Computed values

rhombohedral HgHfI6 (No. 148) by HSE06 -> calculated smallest direct gap 1.706 eV
Mg2PN3 (Cmc21), -0.5% uniaxial strain along [001] by PBEsol -> calculated smallest direct gap 4.339 eV
K4HClBr2 (P2/m), +0.75% biaxial strain in the (001) plane by M06-SX -> calculated smallest direct gap 5.180 eV
monoclinic Zn5S2SeTe2 (No. 8) by HSE06 -> calculated smallest direct gap 1.959 eV